AuSe6Br2 in P-1, No. 2; r2SCAN+rVV10 shifted to the HSE06 gap; refractive index for 589 nm light polarised at an angle of 26° to the a-axis 2.49; refractive index (589 nm, 28° from c) 2.98; index of refraction at 589 nm along a principal axis tilted 40° from b 3.29